Simulation summary

pristine (001) facet of m-HfO₂, F atom (bonded to C, and to Hf of the surface; one of 2 alike) of intact adsorbed CHF3, adsorbed at an areal density of 0.95/nm² | PBEsol ΔSCF on r²SCAN+rVV10 geometries (remark: its lab check passed, but had no case like this; the surface is metastable, as it has a lower form; a bond of the surface opens) | E_B(F 1s) (adsorbate-free surface E_vac = 0, calibrated to one experimental line): 694.79 eV